Relaxed structures from a DFT study of the reaction HfCl4 → HfCl3* + Cl* (dissociative adsorption) on bare Ta(110)

They can include metastable forms and reference structures, such as a clean host or a free molecule. Learned potentials proposed many of the starting structures, and made any amorphous part.

A slab (Cl4HfTa64), relaxed in r2SCAN+rVV10 with the first 32 atoms held:
69
Lattice="11.4097 0 0 -3.8032 10.7572 0 0 0 22.5" pbc="T T F"
Ta 0.951 1.345 6
Ta 3.803 1.345 6
Ta 6.656 1.345 6
Ta 9.508 1.345 6
Ta 0 4.034 6
Ta 2.852 4.034 6
Ta 5.705 4.034 6
Ta 8.557 4.034 6
Ta -0.951 6.723 6
Ta 1.902 6.723 6
Ta 4.754 6.723 6
Ta 7.606 6.723 6
Ta -1.902 9.412 6
Ta 0.951 9.412 6
Ta 3.803 9.412 6
Ta 6.656 9.412 6
Ta 0 0 8.329
Ta 2.852 0 8.329
Ta 5.705 0 8.329
Ta 8.557 0 8.329
Ta -0.951 2.689 8.329
Ta 1.902 2.689 8.329
Ta 4.754 2.689 8.329
Ta 7.606 2.689 8.329
Ta -1.902 5.379 8.329
Ta 0.951 5.379 8.329
Ta 3.803 5.379 8.329
Ta 6.656 5.379 8.329
Ta -2.852 8.068 8.329
Ta 0 8.068 8.329
Ta 2.852 8.068 8.329
Ta 5.705 8.068 8.329
Ta 3.827 1.34 10.648
Ta 9.509 1.342 10.637
Ta -0.001 4.029 10.648
Ta 2.831 3.99 10.578
Ta 5.724 4.025 10.634
Ta 8.557 4.022 10.639
Ta 4.771 6.768 10.615
Ta -1.893 9.415 10.641
Ta 0.964 9.432 10.632
Ta 0.955 1.343 10.651
Ta 6.666 1.338 10.651
Ta -0.955 6.72 10.698
Ta 1.892 6.732 10.669
Ta 7.605 6.711 10.7
Ta 3.796 9.41 10.654
Ta 6.648 9.412 10.654
Ta 3.759 5.31 12.673
Ta -2.836 8.115 12.849
Ta 2.826 0.025 12.882
Ta 5.67 0.022 12.884
Ta -0.896 2.663 12.868
Ta 1.95 2.71 12.916
Ta 4.824 2.701 12.927
Ta 7.638 2.692 12.897
Ta 0.97 5.338 12.933
Ta 9.499 5.272 12.942
Ta 5.677 8.06 12.949
Ta 0.029 8.163 12.917
Ta 4.751 10.719 12.851
Ta 7.592 10.754 12.892
Ta 6.643 5.31 13.011
Ta 2.859 8.073 13.092
Cl -0.636 6.542 14.746
Cl 6.355 6.776 15.229
Hf 4.061 5.791 15.294
Cl 2.967 7.932 15.677
Cl 3.458 4.143 16.826

A slab (Cl4HfTa64), relaxed in r2SCAN+rVV10 with the first 32 atoms held:
69
Lattice="11.4097 0 0 -3.8032 10.7572 0 0 0 22.5" pbc="T T F"
Ta 0.951 1.345 6
Ta 3.803 1.345 6
Ta 6.656 1.345 6
Ta 9.508 1.345 6
Ta 0 4.034 6
Ta 2.852 4.034 6
Ta 5.705 4.034 6
Ta 8.557 4.034 6
Ta -0.951 6.723 6
Ta 1.902 6.723 6
Ta 4.754 6.723 6
Ta 7.606 6.723 6
Ta -1.902 9.412 6
Ta 0.951 9.412 6
Ta 3.803 9.412 6
Ta 6.656 9.412 6
Ta 0 0 8.329
Ta 2.852 0 8.329
Ta 5.705 0 8.329
Ta 8.557 0 8.329
Ta -0.951 2.689 8.329
Ta 1.902 2.689 8.329
Ta 4.754 2.689 8.329
Ta 7.606 2.689 8.329
Ta -1.902 5.379 8.329
Ta 0.951 5.379 8.329
Ta 3.803 5.379 8.329
Ta 6.656 5.379 8.329
Ta -2.852 8.068 8.329
Ta 0 8.068 8.329
Ta 2.852 8.068 8.329
Ta 5.705 8.068 8.329
Ta 0.947 1.348 10.619
Ta 3.798 1.333 10.639
Ta 9.508 1.346 10.624
Ta 6.656 1.354 10.621
Ta -0.002 4.034 10.623
Ta 2.846 4.037 10.649
Ta -0.96 6.72 10.621
Ta -1.893 9.421 10.639
Ta 6.65 9.417 10.649
Ta 5.723 4.024 10.675
Ta 8.562 4.031 10.659
Ta 1.891 6.73 10.658
Ta 4.759 6.72 10.657
Ta 7.621 6.709 10.675
Ta 0.947 9.415 10.677
Ta 3.793 9.42 10.658
Ta -0.01 0.048 12.875
Ta 2.819 0.023 12.886
Ta 8.563 0 12.899
Ta 5.728 0.099 12.922
Ta 4.752 2.642 12.9
Ta 7.665 2.624 12.881
Ta -0.924 2.671 12.878
Ta 1.853 2.684 12.877
Ta -1.82 5.345 12.882
Ta 0.953 5.373 12.899
Ta 3.718 5.375 12.886
Ta -0.085 8.013 12.922
Ta -2.809 8.085 12.901
Ta 5.678 8.15 12.887
Ta 6.742 5.319 12.982
Ta 2.888 8.043 12.973
Cl 1.178 9.253 14.72
Cl 5.172 4.382 14.908
Cl 7.098 7.111 14.91
Hf 4.545 6.87 15.219
Cl 3.368 7.7 17.051
